DFT results

chalcopyrite Ga2AsP in I-42d by r2SCAN+rVV10 -> κ_L along the highest-κ direction at room temperature (r2SCAN, BTE) 41.89 W/(m K)
K2ThTe3 (potassium thorium telluride) in C2/m, No. 12 by DFT-r2SCAN -> κ_L along the highest-κ direction at room temperature (r2SCAN, BTE) 1.39 W/(m K)